Simulation summary

Compound & Symmetry & Case & Method & Density of states within about 0.4 eV of the Fermi level [states/eV per atom] \\
\hline
cubic perovskite BaMoO3 & Pm-3m & Ca substituting for Mo, 1 in 8 & r²SCAN & 0.347 \\
CaYPt$_2$ & P4/mmm, no. 123 & neutral Y$_{\mathrm{Pt}}$ center, 32-atom cell & HSE06 & 0.415 \\
Ta2NbC3 & P-3m1 & - & SG4 & 0.313 \\
Ca$_6$Mg$_2$N & Fm$\bar{3}$m, no. 225 & neutral V$_{\mathrm{N}}$ center, 36-atom cell & LDA & 0.875 \\